Q: What does r2SCAN give for tetragonal Li2Al7Si3As4 (space group I-4m2)?
A: The mean atomic volume is 20.8 Å³ per atom.

Q: What does Boltzmann equation in r2SCAN, with Ba's mass set to 226 give for monoclinic BaTe2O5 (space group P2/c) (temperature: 300, mass of: Ba, mass: 226.0)?
A: The relative coherence contribution to the lattice thermal conductivity at 300 K (BTE, r2SCAN, one element's mass changed) is 14 %, the 4-phonon to total scattering rate ratio τ_4ph⁻¹/τ_tot⁻¹ for heat-carrying modes with one element's mass rescaled (phonon BTE, r2SCAN, 300 K) is 10 % and the phonon MFP at 50% κ_L accumulation at 300 K from the r2SCAN BTE with the atomic mass of one element modified is 12.1 nm.

Task: estimate the r2SCAN+rVV10 result for tetragonal HfTcRuSb (space group P4/nmm).
Answer: mean atomic volume 16.4 Å³ per atom

Q: What does linear response in PBEsol give for tetragonal Lu2RhIr (space group P4/mmm)?
A: The electron-phonon coupling constant is 0.08.

Q: What does r2SCAN+rVV10 give for tetragonal ordered Ba0.5Sr1.5Pt (space group P-4m2)?
A: The mass density is 6.50 g/cc, the energy relative to the most stable decomposition products is 14 meV/atom, the E_coh is 4.04 eV atom⁻¹ and the D(E_F) is 0.16 per eV per atom.

Q: What does r2SCAN give for rhombohedral sodium tin trifluoride (NaSnF3) (space group R3c)?
A: The mean atomic volume is 17.4 Å³ per atom.

Q: What does r2SCAN give for LiNbMoO6 (space group Pc)?
A: The theoretical Kane parameter E_p for the transition across the lowest direct bandgap is 0.03 eV.

Task: estimate the r2SCAN result for orthorhombic PbBeO2 (space group C222_1).
Answer: mean atomic volume 14.2 Å³ per atom

Q: What does r2SCAN give for orthorhombic aluminium trifluoride (AlF3) (space group Imma)?
A: The theoretical band gap is 8.87 eV.
In experiments on AlF3 (R-3c), the band gap is 11.0 eV (approximate value).

Q: What does a learned potential, quasi-harmonic to first order, on a structure that the potential relaxed and DFT didn't give for Zr3V2Sn3B (space group P63/mcm)?
A: The average linear thermal expansion coefficient at 300 K (machine-learning potential) is 8.4 ppm/°C, the mean linear thermal expansion coefficient from 300 to 1000 K predicted by a machine-learning potential is 8.9 ppm/°C, the MLIP-predicted mode-averaged Gruneisen parameter at T = 300 K is 1.60, the thermal pressure coefficient at 300 K from a machine-learning potential is 3.33 MPa/K, the lattice thermal expansion coefficient (1/a)(da/dT) at 300 K with an ML potential is 8.2 ppm/°C and the coefficient of thermal expansion in the b direction at 300 K calculated with a machine learning interatomic potential is 8.2 ppm/°C.

Q: What does r2SCAN give for tetragonal Li5Si3B5O16 (space group P-4)?
A: The net spin moment is 0.00 μ_B/atom.

Q: What does r2SCAN+rVV10 give for rhombohedral Ge3Ir2Se3 (space group R-3)?
A: The DOS effective mass of electrons m_de is 0.97 m_0, the lightest principal electron mass is 0.32 m_0, the effective electron mass m_n* in the direction of largest mass is 0.53 m_0, the energy of the next band above the CBM at the same k-point, relative to the CBM is 0.00 eV, the hole density-of-states effective mass is 0.07 m_0 and the smallest principal effective mass of holes is 0.08 m_0.

Task: estimate the r2SCAN result for BeZrF6 (space group Fm-3m).
Answer: enthalpy of formation -3.71 eV atom⁻¹

Q: What does r2SCAN give for tetragonal BaPt3P (space group P4/nmm)?
A: The enthalpy of formation is -0.86 eV atom⁻¹.

Task: estimate the HSE06 result for cubic NaIrSi (space group P2_13).
Answer: theoretical band gap 0.00 eV

Task: estimate the r2SCAN, for the best-conducting or the mean polarisation result for trigonal Mg3NiPt2Sn3 (space group P3m1) (remark: above a zero of ε1 at 2.99 eV that is too damped to count).
Answer: lowest plasmon energy (best-conducting or mean polarization) 14.65 eV